First-principles data

AlSi2P5 (Cmc21) / DFT-r2SCAN / ΔHf: -0.17 eV atom⁻¹
NbSm2Na5O8 (#12) / DFT-HSE06 (remark: 4f levels left out) / computed band gap: 5.28 eV
BiPb2Rh3 (#189) / DFT-r2SCAN / magnetic moment: 0.00 Bohr magnetons per atom
SnEu3I8 (#1) / r²SCAN+U, with Eu²⁺ and U = 5 eV / position of the lowest unoccupied 4f level (r2SCAN+U): 10.0 eV / r2SCAN+U energy of the highest occupied 4f state: -0.3 eV
Zn2CaBaSi2 (#187) / DFT-r2SCAN / density: 4.22 g/cm³ / energy relative to the most stable decomposition products: 27 meV atom⁻¹ / cohesive energy: 3.21 eV atom⁻¹ / density of states at the Fermi level: 0.36 per eV per atom
Pt2SiS6 (P-31m) / HSE06+D3 / computed band gap: 1.54 eV
manganese aluminum oxide spinel / DFT-r2SCAN / computed band gap: 3.20 eV
FeOHCl (#7) / r²SCAN+rVV10 / maximum local magnetic moment: 3.37 μ_B / saturation magnetic polarisation Js: 0.00 T / magnetic energy difference ΔE = E_other − EFM (lowest-energy other order): -2 meV per magnetic atom